crystal & system & functional & remark & result \\
\hline
bare (0001) face of ruthenium & reaction Ru(EtCp)2 → C14H17Ru* + H* (by C-H scission; Ru(EtCp)2 = bis(ethylcyclopentadienyl)ruthenium) at a full inhibitor layer of benzenethiol (bound by PhSH → C6H5S* + ½ H2; 1.9 per nm²), less one molecule per cell,, supercell area 1.57 nm², p_gas = 10 Pa & transition-state theory on optB88-vdW//r2SCAN+rVV10 & not checked against measurements; an unconfirmed saddle; assumes that the H is carried off; the inhibitors move aside, over an unknown barrier; with estimated vibrations & log10 of the net rate per site in s⁻¹, ignoring competing reactions (150 °C) 4.0; log10 of the net rate per site in s⁻¹, ignoring competing reactions (250 °C) 4.1; log10 of the net rate per site in s⁻¹, ignoring competing reactions (350 °C) 4.1 \\
bare (110) face of tungsten & reaction C11H26NSi* + H2O → C11H27NOSi + H* at a full inhibitor layer of (dimethylamino)dimethyl(octyl)silane (bound by SiMe2(nOct)(NMe2) → SiC11H26N* + CH3*; 1.3 per nm²), surface cell area 1.48 nm² & optB88-vdW//r2SCAN+rVV10 & r2SCAN+rVV10 missed its lab check on layers' densities and losses; crowded by its periodic images; the adsorbed and transition states count from slightly different forms of the surface; the reference surface relaxed to a lower form & activation barrier (from the adsorbed state) 1.36 eV \\
amorphous HfO2 with 6.7 OH per nm² & reaction O-[C3H9Si]* + InMe3 → O-InMe2* + [C3H9Si]Me (InMe3 = trimethylindium) at a full inhibitor layer of (dimethylamino)trimethylsilane (bound by SiMe3(NMe2) + H* → SiC3H9* + C2H7N; 2.5 per nm²), 1.19 nm² cell, gas at 10 Pa & transition-state theory on rev-vdW-DF2//r2SCAN+rVV10 & not checked against measurements; from a constrained structure, not a true saddle; one patch of a glass that a learned potential made; with estimated vibrations & log10 of the rate constant of the reaction from the adsorbed state in s⁻¹ (250 °C) -2.6 \\
amorphous Al2O3 with 7.2 OH per nm², carrying the product of O-H* + MoOF4 → O-MoOF3* + HF & reaction MoOF3* + H2 → MoHOF2* + HF, surface cell area 1.11 nm² & r2SCAN+rVV10 & one patch of a glass that a learned potential made; the slab has a lower form & H-F distance at the transition state (a bond that the reaction forms) 1.15 Å; Mo-H distance at the transition state (a bond that the reaction forms) 1.92 Å; H-H distance at the transition state (a bond that the reaction breaks) 1.01 Å; Mo-F distance at the transition state (a bond that the reaction breaks) 2.46 Å; lower bound on the transition state's imaginary frequency 481 cm-1; zero-point correction to the transition-state energy (relative to the separated reactants) 0.12 eV \\
β-Si3N4(0001) with 6.0 × 10¹⁴ cm⁻² OH and 6.0 × 10¹⁴ cm⁻² NH & reaction N-H* + Mo(PhEt)2 → N-Mo(PhEt)(PhEt·H)* (Mo(PhEt)2 = bis(ethylbenzene)molybdenum), supercell area 1.50 nm², p_gas = 10 Pa & transition-state theory on optB88-vdW//r2SCAN+rVV10 & r2SCAN+rVV10 missed its lab check on sticking probabilities; a lower path may exist; a structure isn't fully relaxed; its electronic state is in doubt; the slab has a lower form; with estimated vibrations & log10 of the rate constant of the reaction from the adsorbed state in s⁻¹ (250 °C) -33.0 \\
non-crystalline SiO2 with 4.1 surface OH groups per square nanometer & reaction [C6H5O]* + MoCl5 → Cl* + [C6H5O]MoCl4 at a full inhibitor layer of phenol (bound by phenol + OH* → C6H5O* + H2O; 4.1 per nm²), less one molecule per cell,, surface cell area 1.45 nm² & r2SCAN+rVV10 & an unconfirmed saddle; one patch of a glass that a learned potential made; the slab has a lower form & reacting Mo-O distance at the transition state 2.18 Å; reacting Cl-Si distance at the transition state 2.61 Å; reacting Mo-Cl distance at the transition state 2.47 Å; reacting O-Si distance at the transition state 1.78 Å \\
clean TiN(100) surface & bis(acetylacetonato)dicarbonylruthenium adsorbed, surface cell area 1.78 nm² & RPBE//r2SCAN+rVV10 & not checked against measurements; the adsorbed molecule has a nearly broken bond & molecular adsorption energy (negative if bound) -0.29 eV \\
bare cubic TaN(100), distorted & reaction Ru(chd)(CO)3 → Ru(chd)(CO)2* + CO* (Ru(chd)(CO)3 = tricarbonyl(1,3-cyclohexadiene)ruthenium), 1.54 nm² cell & rev-vdW-DF2//r2SCAN+rVV10 & not checked against measurements; a structure isn't fully relaxed; its electronic state is in doubt; the ideal slab's distortion is peculiar to this cell & reaction energy (from the separated reactants to the adsorbed products, with the surface annealed) -2.38 eV \\
bare (110) face of molybdenum & MoF6 adsorbed on a full inhibitor layer of pyridine (bound by pyridine → C5H4N* + ½ H2; 4.6 per nm²), surface cell area 1.54 nm² & transition-state theory on optB88-vdW//r2SCAN+rVV10 & not checked against measurements; each molecule is taken to wait as the bound ion; the adsorbed precursor is ionized, so this holds only at about one per cell; with estimated vibrations & Arrhenius activation energy of molecular desorption (400 °C) 2.13 eV; log10 of the rate constant of molecular desorption in s⁻¹ (250 °C) -5.2; log10 of the rate constant of molecular desorption in s⁻¹ (400 °C) -0.6; log10 of the rate constant of molecular desorption in s⁻¹ (550 °C) 2.3 \\
bare (111) face of copper & reaction Ru(tmm)(CO)3 → Ru(tmm)(CO)2* + CO* (Ru(tmm)(CO)3 = tricarbonyl(trimethylenemethane)ruthenium) at a full inhibitor layer of pyridine (bound by pyridine → C5H4N* + ½ H2; 4.7 per nm²), supercell area 1.48 nm², p_gas = 10 Pa & transition-state theory on r2SCAN+rVV10 & not checked against measurements; a higher saddle may lie on the way; a surface atom is drawn up, over an unknown barrier; an unconfirmed saddle; with estimated vibrations & log10 of the prefactor of the reaction from the adsorbed state in s⁻¹ (250 °C) 12.6; log10 of the rate constant of the reaction from the adsorbed state in s⁻¹ (250 °C) -14.0; log10 of the reverse rate constant in s⁻¹ (250 °C) 6.7; log10 of the forward rate per site in s⁻¹, ignoring the reverse reaction (250 °C) -23.6 \\
bare Co(0001) & H2O adsorbed on a full inhibitor layer of 3-hexyne (bound by hexyne → C6H9* + ½ H2; 3.4 per nm²), 1.47 nm² cell & transition-state theory on rev-vdW-DF2//r2SCAN+rVV10 & r2SCAN+rVV10 missed its lab check on layers' densities and losses & Arrhenius activation energy of molecular desorption (250 °C) 0.08 eV; log10 of the rate constant of molecular desorption in s⁻¹ (150 °C) 12.6; log10 of the rate constant of molecular desorption in s⁻¹ (250 °C) 12.8; log10 of the rate constant of molecular desorption in s⁻¹ (350 °C) 12.9; log10 of the rate constant of molecular desorption in s⁻¹ (450 °C) 12.9 \\
amorphous Si2N2O functionalized with NH2 at 1.7/nm², OH at 3.4/nm² and NH at 3.4/nm² & reaction O-H* + Mo(PhEt)2 → O-Mo(PhEt)(PhEt·H)* (Mo(PhEt)2 = bis(ethylbenzene)molybdenum), supercell area 1.18 nm², p_gas = 10 Pa & transition-state theory on r2SCAN+rVV10 & this method missed its lab check on sticking probabilities; a higher saddle may lie on the way; a lower path may exist; an unconfirmed saddle; from a constrained structure, not a true saddle; its edge-sharing tetrahedra may be unusually reactive; one patch of a glass that a learned potential made; the product can fall back, so it assumes a further step that takes 1 s; the slab has a lower form & log10 of the net rate per site in s⁻¹, ignoring competing reactions (150 °C) -13.8; log10 of the net rate per site in s⁻¹, ignoring competing reactions (250 °C) -14.0; log10 of the net rate per site in s⁻¹, ignoring competing reactions (350 °C) -14.2; log10 of the net rate per site in s⁻¹, ignoring competing reactions (450 °C) -14.3 \\
Mo native oxide, modeled as a-MoO3 with 4.1 OH/nm² & reaction Hf(MeCp)2Me2 → C14H19Hf* + H* (by C-H scission; Hf(MeCp)2Me2 = dimethylbis(methylcyclopentadienyl)hafnium), supercell area 1.46 nm², p_gas = 10 Pa & transition-state theory on r2SCAN+rVV10 & this method missed its lab check on sticking probabilities; a higher saddle may lie on the way; an unconfirmed saddle; an upper limit; one patch of a glass that a learned potential made; with estimated vibrations & log10 of the prefactor of the reaction from the adsorbed state in s⁻¹ (250 °C) 12.0; log10 of the rate constant of the reaction from the adsorbed state in s⁻¹ (250 °C) -5.1 \\
dimerized Si(100)-(2×1) slab bearing one NH2 per dimer along one side of the row and one H per dimer along the other & reaction N-H* + Hf(MeCp)2Me(OMe) → N-Hf(MeCp)2(OMe)* + CH4 (Hf(MeCp)2Me(OMe) = methoxo(methyl)bis(methylcyclopentadienyl)hafnium), supercell area 1.18 nm², p_gas = 10 Pa & transition-state theory on HSE06-D3(BJ)//r2SCAN+rVV10 & r2SCAN+rVV10 missed its lab check on sticking probabilities & log10 of the reverse rate constant in s⁻¹ (250 °C) -8.2; log10 of the reaction probability per collision (250 °C) -10.1 \\
hydroxylated m-ZrO2(-111) with 4.5 nm⁻² bridging OH, after O-H* + MoO2Br2 → O-MoO2Br* + HBr & reaction MoO2Br* + H2 → (MoO2Br·H2)* (with its H-H bond parted), supercell area 1.33 nm², p_gas = 10 Pa & transition-state theory on optB88-vdW//r2SCAN+rVV10 & not checked against measurements; with estimated vibrations & log10 of the rate constant of the reaction from the adsorbed state in s⁻¹ (250 °C) -5.8 \\
adsorbate-free (111) surface of CoSi2 whose outermost trilayer is Si-Co-Si & reaction HfCl4 → HfCl3* + Cl* at a full inhibitor layer of (dimethylamino)trimethylsilane (bound by SiMe3(NMe2) → SiC5H14N* + H*; 2.7 per nm²), less one molecule per cell,, supercell area 1.10 nm², p_gas = 10 Pa & transition-state theory on optB88-vdW//r2SCAN+rVV10 & not checked against measurements; from a constrained structure, not a true saddle; the top may be a constrained point on the way into the layer; with estimated vibrations & log10 of the reverse rate constant in s⁻¹ (250 °C) 10.1; log10 of the forward rate per site in s⁻¹, ignoring the reverse reaction (250 °C) 4.0 \\